{"formula": "PdGeAs4", "sg": "P21/c", "xc": "r2SCAN meta-GGA", "computed VBM–CBM gap [eV]": 0.0}
{"formula": "K3Ho2YO6", "sg": "C2/m", "xc": "HSE06 hybrid DFT", "remark": "4f levels left out", "computed VBM–CBM gap [eV]": 5.6}